Calculated properties

We ran PBEsol on La2AuCuSe4 (Pma2, No. 28) and found that its heat of formation is -1.30 eV per atom.

When VNbO4 (Imm2) is calculated with optB88-vdW (remark: doubtful: it includes the strain energy of another functional's geometry), the heat of formation is -2.66 eV per atom.